Computed values

With hybrid DFT (HSE06), we obtain for a Hf atom (bonded to 5 O at 1.94 to 2.35 Å; 1.9 Å from the defect's centre; 1.3 Å into the monoclinic HfO2 from the interface) at an O vacancy (charge -1; spin moment 1 μB; 2.5 Å into the monoclinic HfO2 from the interface) in a stack of monoclinic HfO2(001) on amorphous SiO2 (remark: one small model of the interface) a Hf IAO charge (ground state) of 1.14 e.